Calculated properties

Calculations on LaNiPd (P-6m2) with DFT-r2SCAN yield a quadrupole coupling size (Ni) of 2.71 MHz, a highest NQR line (Ni) of 1.35 MHz, a field gradient Vzz (Pd) of 5.44 ×10²¹ V/m², a field gradient's asymmetry (Pd) of 0.00, a quadrupole coupling size (Pd) of 86.9 MHz and a highest NQR line (Pd) of 26.1 MHz.
With r²SCAN+rVV10, we obtain for C20H22N2NiO10S2 (P-1) an electrons per atom (filled shells, N 2p) of 3.6, a band centre from the valence band top (filled shells, N 2p) of -5.14 eV, an electrons per atom (filled shells, H 1s) of 0.6, a band centre from the valence band top (filled shells, H 1s) of -6.71 eV, an electrons per atom (filled shells, Ni 3d) of 8.3 and a band centre from the valence band top (filled shells, Ni 3d) of -1.47 eV.